DFT results

HSE06 predicts that ordered Si0.1Ge0.9 (I-4m2) (-1.6% uniaxial strain along [110]) (remark: without LO-TO splitting) has a maximum zone-center phonon frequency (no LO-TO splitting) of 407 cm^-1. r²SCAN gives Pb3Ge5 (Pmm2) (on the lattice of Sn3Ge5) (remark: without LO-TO splitting) a maximum zone-center phonon frequency (no LO-TO splitting) of 271 cm^-1. SevenNet-l3i5 (machine-learned potential) gives ScIr2Ga (Fm-3m) (+2% biaxial strain in the (110) plane, other dimensions held) (remark: without LO-TO splitting) a maximum zone-center phonon frequency (no LO-TO splitting) of 213 cm^-1. PBEsol predicts that low-pressure magnesium boronitride (remark: without LO-TO splitting) has a maximum zone-center phonon frequency (no LO-TO splitting) of 1811 cm^-1.